Simulation summary

| formula | system | method | remark | molecular adsorption energy (negative if bound) [eV] |
|---|---|---|---|---|
| dehydrated surface of amorphous SiO2 bearing strained, exposed Si centers and 1.4 free OH groups per square nanometer | methylsilane adsorbed, 1.45 nm² supercell | ωB97M-V//r²SCAN+rVV10 | not checked against measurements; one patch of a glass that a learned potential made; the slab has a lower form | -0.46 |